{"formula": "amorphous phosphosilicate with a 1:8 phosphorus-to-silicon atom ratio (represented by Si₃₂P₄O₇₄)", "case": "reaction P=O + HF → P(F)-OH of one molecule with one P=O bond, at one 1.46 Å bond picked for a low transition state, with the attacked P bonded to 4 O, and the double bond's O to 1 P", "xc": "transition-state theory on r²SCAN+rVV10", "remark": "not checked against measurements; the glass is a bond-switching model; other bonds change too; may be several orders of magnitude too high; the highest of 2 saddles; rough, as the saddle's unstable mode wasn't resolved; no tunnelling or back reaction", "log10 of the rate constant in s⁻¹ from the pre-reaction complex at 25 °C": 0.9, "log10 of the rate in s⁻¹, normalized per bond, at the equilibrium gas loading for 1 bar and 25 °C": 0.9}
{"formula": "PtF₄* -> PtF₃* + F* on PtSi(011) with Si termination, in the b < a < c setting", "xc": "harmonic transition-state theory on r²SCAN+rVV10//rev-vdW-DF2", "remark": "the same calculation in rev-vdW-DF2 missed its lab check on barriers; further bonds break past the saddle", "log10 k_f(200 °C) in s⁻¹": 11.4, "log10 k_f(300 °C) in s⁻¹": 11.7, "log10 k_f(400 °C) in s⁻¹": 11.9, "log10 k_b (s⁻¹ per site, unit coverages) at 300 °C": -2.8}
{"formula": "the reaction CCH2CH2CCCHCHC* → CCH2CH2C* + CCHCHC* on Ir(111) precovered with 5.8 O per nm²", "case": "1.03 nm² cell", "xc": "rev-vdW-DF2", "remark": "this method missed its lab check on clean surfaces' barriers; the barrier may be too high, as the path starts above the reactants' lowest state; the layer rearranges into a higher form than its reference, and a lower one may exist", "activation barrier for the back reaction starting from separately adsorbed products [eV]": 1.64, "coverage-induced shift of the transition-state energy from its clean-surface value, both relative to the gas phase [eV]": 1.60}
{"formula": "bare ruthenium(0001)", "case": "reaction FC6H4NH2 → C6H5FN* + H* (by N-H scission), 1.01 nm² cell, gas at 10 Pa", "xc": "transition-state theory on rev-vdW-DF2//r²SCAN+rVV10", "remark": "this method missed its lab check on sticking probabilities; assumes that the H is carried off; with estimated vibrations", "common logarithm of the net per-site reaction rate in s⁻¹ at 150 °C, competition from other reactions ignored": 3.9, "common logarithm of the net per-site reaction rate in s⁻¹ at 250 °C, competition from other reactions ignored": 4.3, "common logarithm of the net per-site reaction rate in s⁻¹ at 350 °C, competition from other reactions ignored": 4.3, "common logarithm of the net per-site reaction rate in s⁻¹ at 450 °C, competition from other reactions ignored": 4.3}
{"formula": "H₂O on Si-terminated NiSi₂(111)", "xc": "rev-vdW-DF2", "remark": "this method missed its lab check on binding energies", "adsorption free energy in the harmonic approximation at 200 °C and 10 Pa [eV]": 0.79, "adsorption free energy in the harmonic approximation at 300 °C and 10 Pa [eV]": 1.00, "adsorption free energy in the harmonic approximation at 400 °C and 10 Pa [eV]": 1.20}
{"formula": "5-layer stack of BN in Ab Bc Ab Ca Ac stacking", "case": "sites lettered from the bottom, anions in capitals", "xc": "optB86b-vdW", "remark": "not checked against measurements", "fixed lattice constant (a = a_monolayer) [Å]": 2.510, "interlayer binding energy per van der Waals gap [meV/Å^2]": 25.49, "Δφ (electrostatic potential in vacuum, above minus below) [mV]": -149.9, "P_2D (out of plane, positive upward) [pC/m]": -1.327}
{"formula": "gas-phase reaction AlH(CH3)I → Al(CH3) + HI", "xc": "rev-vdW-DF2//PBE0-D3(BJ)", "remark": "the same calculation in ωB97M-V missed its lab check on main-group barriers; the saddle lies below the separated products", "activation enthalpy of an individual reaction step at 298 K [kJ/mol]": 207.5}
{"formula": "molybdenum", "sg": "Im3̄m", "case": "free-standing (110) slab, 1.34 nm thick,, 6 atomic layers, 300 K, current along [1-1-1]", "xc": "RPBE on rescaled r²SCAN geometries", "remark": "not checked against measurements", "ballistic conductance per width G/W at -0.2 eV relative to the Fermi level [G₀/nm]": 22.2, "ballistic conductance per width G/W at -0.1 eV relative to the Fermi level [G₀/nm]": 22.5, "ballistic conductance per width G/W at +0.1 eV relative to the Fermi level [G₀/nm]": 25.3, "ballistic conductance per width G/W at +0.2 eV relative to the Fermi level [G₀/nm]": 27.1}
{"formula": "α-cristobalite SiO2(101) with 4.9 single silanols per nm²", "case": "reaction O-Hf(NEtMe)3* + H2Se → O-Hf(NEtMe)2(SeH)* + HNEtMe (co-reactant's ligand exchange; following O-H* + Hf(NEtMe)4 → O-Hf(NEtMe)3* + HNEtMe; the grafted Hf is bonded to one O and one OH of the surface), 1.63 nm² cell", "xc": "transition-state theory on ωB97M-V//r²SCAN+rVV10", "remark": "r2SCAN+rVV10 missed its lab check on barriers; a lower path may exist", "common logarithm of the rate constant in s⁻¹ for the adsorbed reactant to cross the barrier at 300 °C": 5.8, "common logarithm of the rate constant in s⁻¹ for the adsorbed reactant to cross the barrier at 400 °C": 6.8}
{"formula": "wurtzite AlN with 16.7% In on the cation sublattice", "case": "(0001) film at +3% biaxial strain, one quasi-random Al40In8N48 cell", "xc": "r²SCAN+rVV10", "remark": "this method missed its lab check", "k_t² [%]": 12.6}
{"formula": "bare Mo(110) vs. amorphous Si₃N₄, NH₂ and NH densities 4.3 and 4.3 nm⁻²", "case": "initial uptake of MoCl5 after the inhibitor 1,3-dimethylimidazol-2-ylidene (100 Pa; a full layer wherever it stays), precursor at 10 Pa", "xc": "transition-state theory on r²SCAN+rVV10 (no better than guessing on published processes)", "remark": "this method missed its lab check on sticking probabilities; first steps on ideal surfaces, not a film's selectivity; one patch of a glass that a learned potential made; the slab has a lower form; this approach missed its lab check on selectivity; uptake on Mo(110) may be too high; uptake on Si3N4 may be too high", "log10 of the Mo(110)/Si₃N₄ uptake rate ratio at 250 °C": 0.0, "log10 of the Mo(110)/Si₃N₄ uptake rate ratio at 400 °C": 0.1, "log10 of the Mo(110)/Si₃N₄ uptake rate ratio at 550 °C": 0.5}
{"formula": "Si(100)(2×1)-Br, one Br atop each dimer atom", "case": "etch step Br2(g) → Br (held as an anion, near the surface but with no covalent bond to it) + Br (on its neighbour Si and the site's own Si), with the surface's Si-Si (the named bond) parted (the first reaction of Br2 near the Si-Si back bond of (*Si)2SiBr2; once the site has reacted with 1 Br2), 1.18 nm² cell", "xc": "transition-state theory on r²SCAN+rVV10", "remark": "this method missed its lab check on barriers; another bond may react more easily; includes the strain of a crowded layer; one ligand starts as a bridge to another atom", "log10(rate/s⁻¹) per free site, from the gas at 1 Torr and 25 °C": -21.7, "log10(rate/s⁻¹) per free site, from the gas at 1 Torr and 250 °C": -11.6, "log10(rate/s⁻¹) per free site, from the gas at 1 Torr and 600 °C": -6.0, "lg(k/s⁻¹) at 25 °C, reactant already adsorbed": -16.5, "lg(k/s⁻¹) at 250 °C, reactant already adsorbed": -4.3, "lg(k/s⁻¹) at 600 °C, reactant already adsorbed": 2.3}